* Si vacancy with N in place of C beside it near the interface of nitrided SiO2 on the polar faces of 4H-SiC, interface 1, nitrided SiO2 against the Si face ((0001)) of 4H-SiC, 3.2 Å into the 4H-SiC: r2SCAN (remark: one site in one model; the defect moves or rebonds away from this site; its rebonding leaves an atom further out short of a bond; a broken-symmetry spin state; the same calculation in HSE06 missed its lab check) Et − Ev (+2/0), 4H-SiC 0.10 eV